PBEsol predicts that La2Ir3Ge in R-3m has an electronic DOS in a window of about ±0.2 eV centered on the Fermi energy of 0.611 states/eV per atom, an arithmetic mean of the Voigt and Reuss shear moduli of 36.71 GPa, a Young's modulus E in the Hill approximation of 102.5 GPa, an elastic stiffness coefficient c11 of 271.8 GPa, an elastic stiffness coefficient c12 of 97.11 GPa and an elastic stiffness coefficient c13 of 116.9 GPa.

HSE06 predicts that Mo3B4 in Immm has an electronic DOS in a window of about ±0.2 eV centered on the Fermi energy of 0.346 states/eV per atom, an arithmetic mean of the Voigt and Reuss shear moduli of 205.6 GPa, a Young's modulus E in the Hill approximation of 512.5 GPa, a ν_VRH of 0.246, a polycrystalline longitudinal sound velocity of 8.581 km s⁻¹ and a v_t (polycrystal) of 4.979 km s⁻¹.